## aqueous cleavage of the Si-H bond of SiH2(NH2)-H (a cluster model of hydrogen-rich nitride or polysilazane) by HF, plus 3 explicit H2O, etchant conc. 1 M, proceeding associatively
B3LYP-D4/C-PCM results
remark: this method missed its lab check; probably overstates the barrier, as another protonated group would leave first
ΔG at 25 °C from the lower to the upper of the two points defining the ωB97M-V barrier: 112.7 kJ/mol

## otherwise clean GaN(10-10), reaction N2H4(g) + Cl* → N2H3* + HCl(g) (exchange with a surface group; the molecule's H atom bonds to the surface group's Cl atom, and the rest of the molecule stays on the surface) at a surface Ga atom, a neighbouring N bears H, 1.32 nm² cell
RPBE//r2SCAN+rVV10 results
remark: not checked against measurements; a lower path may exist; the products lie above the transition state; the saddle covers only part of the step; the saddle may be that of another motion
activation barrier from the adsorbed state: 1.56 eV
transition state energy with respect to the isolated reactants: 0.17 eV
overall energy barrier including desorption (largest rise from any state to a later one): 2.09 eV

## substitutional chlorine impurity (Cl_O) in amorphous In-Ga-Zn-O of composition In:Ga:Zn = 2:1:2
DD-PBE0 results
remark: a learned potential made the glass; not checked against measurements
standard deviation σ of the site-resolved reaction energies for filling oxygen vacancies of charge +2 from ½Cl2 to give defects of charge +1 with the Fermi level at the bottom of the conduction band: 0.51 eV

## cluster of 6 Zn atoms on α-cristobalite SiO2(101) terminated by 2.4 OSi(CH3)3 and 2.4 OH groups per square nanometer, lowest-energy structure found, unreacted with the surface
PBEsol results
remark: the same calculation in r2SCAN+rVV10 missed its lab check; may include a change of the surface itself; an atom lies within the surface
formation energy per atom with respect to bulk metal: 1.16 eV
mean adsorption energy per atom relative to free atoms (positive = exothermic): 0.43 eV
splitting energy into 4-atom + 2-atom adsorbed clusters: 0.61 eV
splitting energy into 3-atom + 3-atom adsorbed clusters: 1.04 eV

## polar Pca2₁ phase of HfO2 with 6.25 cat.% Sr and compensating vacancies on 3.12% of O sites, (001)-oriented film at -2% epitaxial strain, biaxial, one Hf30Sr2O62 special quasirandom structure, uniform switching through the t-phase
HSE06 on r2SCAN+rVV10 geometries results
remark: the tetragonal structure is distorted
theoretical E_gap (at the transition state): 5.30 eV

## CoSi2 (cobalt disilicide) (space group Fm-3m), random substitution of cobalt by fluorine, 36% of Co sites, equivalent to 12.1 per 100 total lattice sites
PBEsol results
remark: the lattice partly rebuilt itself on relaxing; a cell changed shape, which a film might not allow
typical dNN(F–F): 3.63 angstrom
typical dNN(F→Co): 2.91 angstrom
typical dNN(F→Si): 1.78 angstrom
typical dNN(Co–Co): 3.71 angstrom
typical dNN(Co→Si): 2.23 angstrom
typical dNN(Si–Si): 2.44 angstrom

## gas-phase ion-pair formation e⁻ + NbF5(NMe3) → NbF5⁻ + NMe3⁺ + e⁻
ωB97M-V//ωB97X-D3(BJ) results
remark: not checked against measurements
0 K thermochemical threshold energy: 7.09 eV

## Cu (space group Fm-3m), ordered alloy with Ag on 1 of 16 Cu sites, neutral Cu15Ag cell of symmetry Im-3m, in tension along [110], other stresses relaxed
RPBE results
true stress at 10% tensile strain: 3.45 GPa

## monoclinic HfO2 (space group P21/c), W on Hf's site next to Zr on Hf's site, charge +1, spin 1/2, about C1 symmetry, nucleus: Hf with 7 O at 2.04 to 2.23 Å, 3.42 Å from the atom with the most spin
r2SCAN on HSE06 geometries results
remark: hardly checked against measurements for such a metal; the isotropic part lacks core polarization
isotropic component of the ¹⁷⁷Hf hyperfine tensor: 27.2 MHz
axial part (A∥ − A_iso)/2 of the ¹⁷⁷Hf hyperfine tensor: 0.93 MHz

## monoclinic HfO2(010) between TiN(001) electrodes with 7.5 more O per nm², Ti atom (bonded to 5 N at 2.00 to 2.17 Å; 2.2 Å from the defect's centre; 4.5 Å into the electrode from the electrode's outer plane) at an N vacancy (4.4 Å into the electrode from the electrode's outer plane) in a stack
PBEsol ΔSCF on r2SCAN geometries results
remark: atoms' shifts narrowly missed their lab check; one small model of the interface
Fermi-level-referenced Ti 2p3/2 binding energy (calibrated with one measured line): 455.44 eV
Ti 2p core-level shift relative to the mean binding energy inside the defect-free electrode: -0.13 eV
ΔE_init(Ti 2p) relative to the mean binding energy inside the electrode of the defect-free cell: -0.19 eV
ΔEB(Ti 2p), final-state component, with zero at the mean line inside the electrode of the defect-free stack: 0.06 eV

## gas-phase dissociative ionization e⁻ + HfCl4(NCMe) → HfCl3(NCMe) + Cl⁺ + 2 e⁻, NCMe: acetonitrile
CCSD(T)//ωB97X-D3(BJ) results
remark: not checked against measurements
0 K thermochemical threshold energy: 17.55 eV

## α-aluminum oxide (space group R-3c), Cl(O)–Ge(Al) center, charge +1, spin 1/2, about C1 symmetry, nucleus: O with 3 Al at 1.86 to 1.98 Å and 1 Ge at 1.95 Å, 1.95 Å from the atom with the most spin
PBEsol on HSE06 geometries results
remark: this charge is never the stable one; the sign means little, as η is near 1
CQ(¹⁷O): 2.49 MHz

## amorphous In-Ga-Zn oxide (In:Ga:Zn = 5:1:6), nearest metal to an H on metal at an O vacancy holding one H (charge -1; with two electrons trapped on metals)
LAK on r2SCAN geometries results
remark: such values missed their lab check; a learned potential made the glass; most sites may ionize in a larger cell; some sites aren't minima in HSE06; some sites include a lasting rearrangement of the glass; most sites are probably less stable than at charge +1
mean absolute ⁶⁷Zn quadrupolar coupling constant C_Q over 13 sites where that atom is Zn: 18.8 MHz
lower end of the range of ⁶⁷Zn C_Q magnitudes across 13 sites occupied by zinc: 7.0 MHz
max abs(C_Q) of ⁶⁷Zn over 13 sites where the atom is Zn: 29.3 MHz
standard deviation (1σ) of the magnitude of the ⁶⁷Zn quadrupolar coupling constant C_Q over 13 Zn sites: 6.0 MHz

## CoPtO2 (platinum cobaltate) (space group R-3m)
PBEsol results
remark: not checked against measurements
a-axis Drude plasma energy squared: 32.0 eV²
squared Drude plasma frequency (ħω_p)² along c: 0.0147 eV²

## the reaction CH3OH* → CH3* + OH* on Ru(10-15) precovered with 1.8 (EtCp) per nm², 1.69 nm² cell
harmonic transition-state theory on RPBE//rev-vdW-DF2 results
remark: only an estimate, as no saddle converged
log₁₀ of the forward rate constant kf (s⁻¹) at 200 °C: 6.8
log₁₀ of the forward rate constant kf (s⁻¹) at 300 °C: 7.8
log₁₀ of the forward rate constant kf (s⁻¹) at 400 °C: 8.6
log10 of the reverse reaction rate per site in s⁻¹ at unit coverages and 300 °C: -3.5

## polar Pca2₁ phase of HfO2 with 6.25 cat.% Eu and compensating vacancies on 1.56% of O sites, σ = 0, Hf30Eu2O63 SQS (one configuration), homogeneous P reversal through P4_2/nmc
HSE06 on r2SCAN+rVV10 geometries results
remark: the tetragonal structure is distorted; 4f levels left out
theoretical E_gap (at the transition state): 5.39 eV

## bare Ir(111) slab, surface Ir atom (bonded to 9 Ir, and to W of the adsorbate; 0.2 Å above the adsorbate-free surface's top heavy atom; one of 2 alike) beside the adsorbed product of the step WCl4* → WCl3* + Cl* (earlier: WCl5 dissociates at its bond to Cl), 0.98 nm⁻² coverage
PBEsol ΔSCF on r2SCAN+rVV10 geometries results
remark: its lab check passed, but had no case like this; the product may have lower forms
Ir 4f7/2 BE (vs. EF, one-point calibration to experiment): 60.66 eV
XPS chemical shift of Ir 4f7/2 from the substrate component: -0.15 eV

## hydroxylated β-Ga2O3(010), with 5.8 terminal OH and 5.8 bridging OH per nm², reaction O-GaEt2* + OH → O-GaEt(OH)* + Et (ligand's substitution by a radical; following O-H* + GaEt3 → O-GaEt2* + C2H6; the grafted Ga is bonded to one O and one OH of the surface), 1.37 nm² cell
HSE06-D3(BJ)//r2SCAN+rVV10 results
remark: not checked against measurements; no saddle was found; the path ends above the lowest product, and the step's own rise may be far lower
overall energy barrier including desorption (largest rise from any state to a later one): 0.37 eV

## InN (P63mc) with S on 6.25% of the N sites (2.0×10²¹ cm⁻³), periodic array of neutral dopants, at the undoped r2SCAN lattice, no spin-orbit coupling
TASK on r2SCAN geometries results
remark: not checked against measurements
cell volume times rms matrix element of the dopant potential between conduction states separated by 0.55 Å⁻¹ and lying 1.44 eV from the band edge: 41 eV Å³

## C2H6 on bare θ-phase TaN(0001) terminating in Ta, undissociated, 1.12 molecules/nm²
RPBE results
remark: the same calculation in r2SCAN+rVV10 missed its lab check; the surface is metastable, as it has a lower form
adsorption energy, defined as E(adsorbate/surface) − E(surface) − E(free adsorbate): -0.01 eV

## β-Si3N4(0001) with 6.0 NH2 and 6.0 NH per nm², gain peak (mostly the bend of NH bonded to two Si; the lower in wavenumber of 2 such) in the infrared difference spectrum (after less before, reacting groups only, field normal to the surface, 20 cm-1 line width) of the step N-H* + SiHCl3 → N-SiHCl2* + HCl, 1.5 nm² cell
r2SCAN+rVV10 results
remark: not checked against measurements; the product may have lower forms
per-cell gain in infrared absorption intensity, given as that of one equally tall line: 57 km/mol

## clean GaP(001)-2×4 with mixed dimers, reaction H2O(g) → OH* + H* (dissociative adsorption; OH goes to the Ga atom and H to the P atom) at the two atoms of one dimer (bare Ga and bare P), 2.36 nm² cell
transition-state theory on r2SCAN+rVV10 results
remark: this method missed its lab check on barriers
log10 reaction rate (s⁻¹ per free site, from the gas, 1 Torr, 400 °C): 2.4
log10 reaction rate (s⁻¹ per free site, from the gas, 1 Torr, 550 °C): 2.5
log10 reaction rate (s⁻¹ per free site, from the gas, 1 Torr, 700 °C): 2.6
log10(kf/s⁻¹) at 400 °C starting from the adsorbed pre-reaction complex: 7.6
log10(kf/s⁻¹) at 550 °C starting from the adsorbed pre-reaction complex: 8.4
log10(kf/s⁻¹) at 700 °C starting from the adsorbed pre-reaction complex: 8.9

## a-Si2N2O (1.7 NH2 nm⁻², 3.4 OH nm⁻², 3.4 NH nm⁻²), etch step (*N)(*O)2Si(OH) + H2O(g) → (*N)(*O)Si(OH)2 + *OH (H2O breaking the Si-O back bond, with a neighbouring group of the surface as the proton's relay), reacting Si initially has nearest neighbors O at 1.62, 1.63 and 1.63 Å and N at 1.71 Å and loses its bond to the one at 1.63 Å, 1.18 nm² cell
HSE06-D3(BJ)//r2SCAN+rVV10 results
remark: not checked against measurements; its edge-sharing tetrahedra may be unusually reactive; one patch of a glass that a learned potential made; one site of one small amorphous model; the surface is metastable, as it has a lower form
energy of reaction (infinitely separated reactants to product): 0.15 eV

## amorphous mixed oxide of indium, gallium and zinc in the atomic proportions 1:4:1, O atom (bonded to 3 Ga and 1 Zn; to 2 Ga and 1 Zn without the defect; 3.33 Å from the defect) at an O vacancy holding one H (charge +1; as H on metal; the missing O was bonded to 1 In, 1 Ga and 1 Zn; nearest metals Ga at 1.9 Å, In at 2.2 Å, Zn at 2.2 Å, Ga at 3.4 Å and Ga at 3.6 Å)
r2SCAN results
remark: such values missed their lab check; a learned potential made the glass
¹⁷O quadrupolar coupling constant C_Q: -2.75 MHz
EFG asymmetry parameter η: 0.45

## the gas-phase ligand exchange Ni(Me-amd)2 + SiH2Cl2 → Ni(Me-amd)Cl + SiH2ClN(C(CH3)(NCH3))(CH3), Me-amd: N,N'-dimethylacetamidinate
PBE0-D3(BJ)//ωB97X-D3(BJ) results
remark: not checked against measurements
ΔHr(T = 298 K): -21.9 kJ/mol

## a 3-atom Ta cluster on monolayer MoSe2, unreacted with the surface
PBEsol results
remark: the same calculation in r2SCAN+rVV10 missed its lab check; rests on an intact structure that is metastable against reacting with the surface
E(heaped or upright) − E(flat-lying): 1.26 eV

## CH3 adsorbed on Mo(110) precovered with 1.8 CH2CHCHCH2 per nm², 1.12 nm² cell
RPBE//rev-vdW-DF2 results
remark: the same calculation in rev-vdW-DF2 missed its lab check on clean surfaces; the layer has a lower arrangement that the search missed
energy of adsorption (negative = exothermic): -1.94 eV
change in E_ads with respect to the pristine surface (positive = less strongly bound): 0.10 eV

## supported Ni_6 cluster on bare TaC(100), unreacted with the surface
RPBE results
remark: the same calculation in r2SCAN+rVV10 missed its lab check; the heaped form may be barely stable, or a saddle
E(heaped or upright) − E(flat-lying): 0.19 eV

## amorphous In-Zn oxide (In:Zn = 1:2), O atom (bonded to 1 In and 3 Zn; 3.47 Å from the defect) (the higher in coupling of 2 such) at an O vacancy with one H 4.2 Å away (charge -1; as H on metal; the missing O was bonded to 2 In and 2 Zn; the metals nearest to the vacant site are In at 1.6 Å, Zn at 2.0 Å, Zn at 2.5 Å, In at 3.1 Å and Zn at 3.3 Å)
HSE06 on r2SCAN geometries results
remark: such values missed their lab check; a learned potential made the glass; it may ionize in a larger cell; metals trap two of the electrons, and in HSE06 such forms are almost never as stable as charge +1
¹⁷O quadrupolar coupling constant C_Q: -1.73 MHz

## reaction Si2H6* → SiH3SiH2* + H* on Si-terminated IrSi(011) (axes b < a < c) precovered with 4.4 PF3 per nm², simulation cell of 1.57 nm² in the surface plane
RPBE//rev-vdW-DF2 results
remark: the saddle has no imaginary mode on a rigid slab; the reactant is unbound in this method, so this means little; the top lies below the separated reactants or products
activation barrier relative to the adsorbed reactant: 0.76 eV

## an O vacancy holding one H in amorphous In-Si-Zn oxide (In:Si:Zn = 3:1:2), mean over sites
r2SCAN results
remark: a learned potential made the glass; not checked against measurements
lowest activation energy for one-step transfer of H from metal to oxygen forming OH, charge +1: 1.07 eV
min. hopping barrier (single hop), H moving among metals, charge state +1: 1.34 eV

## bare Ta(110) slab, surface Ta atom (bonded to H and 10 Ta, and to C and Al of the adsorbate; 0.1 Å above the adsorbate-free surface's top heavy atom) beside reacted AlMe3 (split into C2H5Al (on Ta), H (on Ta) and CH3 (on Ta)), 0.81 nm⁻² coverage
r2SCAN on r2SCAN+rVV10 geometries results
remark: other products may be lower
atoms-in-molecules (AIM) charge on Ta in the ground state: 0.36 e
Bader charge on Ta in the core-hole state, including the charge of the hole: -0.40 e